DFT results

We ran PBEsol on r2SCAN geometries on Pb substituting for Ru at the (10-11) coherent twin boundary in Ru [P6_3/mmc, no. 194] (remark: not checked against measurements) and found that its ΔE_seg (smaller-volume site in the fault plane, negative = segregation favored) is -0.097 eV and its minimum segregation energy among sites near the fault, negative if attractive is -0.308 eV.

When Ga on Hf's site next to interstitial H in HfZrO4 [Pc] (polar orthorhombic phase, Hf and Zr in alternate (001) planes, charge -2, atom: Ga with 6 O at 1.97 to 2.29 Å, part of the defect) is calculated with r2SCAN ΔSCF (remark: such values missed their lab check, which had only other elements), the Ga 2p XPS chemical shift vs. Ga on the Hf site (q = -1) is -0.08 eV, the initial-state contribution to the Ga 2p core-level shift relative to substitutional Ga on the Hf site in charge state -1 is -0.06 eV and the final-state contribution to the Ga 2p core-level shift relative to Ga on the Hf site in charge state -1 is -0.02 eV.